Computed values

At the DFT-r2SCAN level, Sc3Hf2TiN6 in C2/m shows a plasma frequency of 4.96 eV, a rms Fermi velocity of 6.14 ×10⁵ m/s, a resistivity times mean free path of 13.1 ×10⁻¹⁶ Ω m², a lowest plasma frequency of 4.47 eV, a highest plasma frequency of 5.39 eV and a resistivity times mean free path along best axis of 11.9 ×10⁻¹⁶ Ω m².
At the DFT-r2SCAN level, V7Ru5 in Cmmm shows a nearest neighbours (V–V) of 2.54 Å and a nearest neighbours (V–Ru) of 2.56 Å.
At the DFT-r2SCAN level, Zn12Bi in I4/mmm shows a width of hyperbolic range of 0.00 eV and a mean interband ε2 from 800 to 2500 nm of 115.
According to r²SCAN+rVV10, BaScMgBi2 in I-4m2 has a field gradient Vzz (Ba) of -2.56 ×10²¹ V/m², a field gradient's asymmetry (Ba) of 0.05, a quadrupole coupling size (Ba) of 14.6 MHz, a highest NQR line (Ba) of 7.29 MHz, a field gradient Vzz (Sc) of 0.32 ×10²¹ V/m² and a field gradient's asymmetry (Sc) of 0.28.
According to DFT-r2SCAN, Ra2In2O5 in Ima2 has a computed band gap of 1.16 eV.
According to DFT-r2SCAN, Mg2RhZn3 in R-3m has a reflectance (450 nm) of 51 %, a reflectance (550 nm) of 52 %, a reflectance (633 nm) of 57 % and a reflectance (650 nm) of 57 %.
At the DFT-HSE06 level, CsRbEu2Bi2 in P4mm shows a computed least direct gap of 1.33 eV.
According to DFT-r2SCAN, AuZnIn in F-43m has a mean Bader charge (Au) of -1.09 e, a mean Bader charge (Zn) of 0.42 e and a mean Bader charge (In) of 0.67 e.